Compound; Case; Functional; Shortest Al–O(carboxyl) bond length [Å]; max r(Al–O) for bound carboxyl O [Å]; Shortest Al–N(amine) bond length [Å]; Longest Al–N(amine) bond length [Å]
aqueous [Al(C2H4NO2)3]; "octahedral, singlet, ligand bound by 3 amine N and 3 carboxyl O; ligand, in any protonation state: glycinate"; B3LYP-D4/C-PCM with no outer waters; 1.883; 1.888; 2.029; 2.046